DFT results

- GaPtMg2Sr (space group I4mm): DFT-r2SCAN electronic density of states near the Fermi level (within about 0.2 eV) 0.504 states/eV per atom
- GaWSrO5 (110) surface (space group C2/c), d_slab = 10.3 Å: HISS ionization potential 2.8 eV
- ordered Al0.25In0.25Ga0.5P0.25Sb0.75 (space group Pm): MS2 (remark: doubtful: it includes the strain energy of another functional's geometry) energy of mixing ΔE_mix (reference states: In2Ga2PSb3 and Al2Ga2PSb3, both in space group Amm2) 5.735 meV per atom
- LuYLa2O4Te2 (space group Amm2): DFT-PBEsol average volume per atom 20 Å³/atom
- CuAg6 (11-20) surface (space group R-3m), d_slab = 5.7 Å: DFT-HSE06 (remark: doubtful: it includes the strain energy of another functional's geometry) surface energy γ 1.0 J m-2
- hexagonal TiB2, Ti-site La (LaTi), 1 out of 8: DFT-r2SCAN a-axis lattice constant 3.076 Å, c-axis length 3.423 Å, ⟨d⟩ from the doped site to its 12 NNs 2.583 Å, relative change in mean atomic volume 9.448 %
- Rh8Sr3B6 (space group Fmmm): DFT-PBEsol electronic density of states near the Fermi level (within about 0.4 eV) 0.272 states/eV per atom
- Zr6B2CS3 (space group P-1), Br substituting for S (site 1 of 2), 1 in 9: DFT-r2SCAN a-axis lattice constant 3.509 Å, cell parameter along the b axis 7.364 Å, c-axis length 8.160 Å, ⟨d⟩ from the doped site to its 6 NNs 2.832 Å, relative change in mean atomic volume 1.297 %
- ordered Sb2Te0.5Se2.5 (space group Cm): BEEF-vdW G_Hill 11.55 GPa, E_Hill 27.90 GPa, highest Gamma-point phonon wavenumber of the calculated cell 193.2 cm-1, energy of mixing ΔE_mix (reference states: Sb2Te3 and Sb2Se3, both in space group R-3m) -3.697 meV per atom, Poisson's ratio (Voigt–Reuss–Hill average) 0.208
- YbSi3 (space group I4/mmm), neutral H interstitial, 64-atom cell, Yb-rich: MACE-MPA-0 (machine-learned potential) defect formation energy 0.7 eV
- fluorite-type Al2Pt (space group Fm-3m), Al-site Pd (PdAl), 1 out of 16: PBEsol+DMFT maximum long-time d-shell magnetic moment in the paramagnetic phase 0.011 μ_B, maximum instantaneous local moment of a d shell 0.740 μ_B
- Pd2CuIn (space group I4/mmm), (100) surface, 10.1 Å film: r2SCAN+SOC (remark: doubtful) electron work function 4.5 eV
- MoOBr4 (space group I4), neutral vacant Br site (VBr), 30-atom supercell: RS-DDH calculated widest gap in the density of states around EF 0.703 eV, calculated energy gap between occupied and unoccupied states 0.000 eV, total magnetization of the cell 1 μ_B, largest local magnetic moment (spin contribution) 0.330 μ_B
- ordered Mg0.5Cd0.5Se0.75Te0.25 (space group R3m): DFT-r2SCAN a-axis lattice constant 4.352 Å, c-axis length 42.63 Å
- Cd3ZnSe2Te2 (space group Pmm2), neutral Te interstitial, 32-atom cell, from the pure elements: DFT-HSE06 defect formation energy 1.7 eV
- AlAg4Mg3 (space group I4/mmm), Mg-site Cd (CdMg) (14-fold site), 1 out of 15: r2SCAN+SOC electronic density of states near the Fermi level (within about 0.4 eV) 0.226 states/eV per atom
- Nb2LaO6 (110) surface (space group C2/m), d_slab = 7.3 Å: DFT-HSE06 calculated minimum vertical band gap 1.922 eV
- Ge (space group P42/mnm), neutral monovacancy (VGe) (site 1 of 2), vs. pure elements, 48 atoms/cell: r2SCAN0 (remark: doubtful: it includes the strain energy of another functional's geometry) defect formation energy 4.1 eV
- AgRbO2 (100) surface (space group Cmcm), d_slab = 11.6 Å: DFT-PBEsol ionization potential 4.0 eV
- BaSbAsO6 (space group P312), neutral vacant O site (VO), 27-atom supercell: DFT-HSE06 calculated widest gap in the density of states around EF 3.510 eV, calculated energy gap between occupied and unoccupied states 3.510 eV
- C15 Co2Nb (space group Fd-3m), Co-site Ga (GaCo), 1 out of 16: DFT-HSE06 electronic density of states near the Fermi level (within about 0.4 eV) 0.770 states/eV per atom
- Al3Pd2Co (space group P4/mmm), Co-site Au (AuCo), 1 out of 4: DFT-HSE06 (remark: doubtful) substitution energy E_sub 0.5 eV
- Co3Ru3Ta2 (space group P4mm), neutral antisite Ru on the Co sublattice (RuCo) (next to 4 Co, 4 Ru and 4 Ta), vs. pure elements, 32 atoms/cell: DFT-PBEsol defect formation energy 0.2 eV
- Al2Ga4Ca3 (010) surface (space group C2/m), d_slab = 4.4 Å: HSEsol (remark: doubtful: it includes the strain energy of another functional's geometry) surface energy γ 1.0 J m-2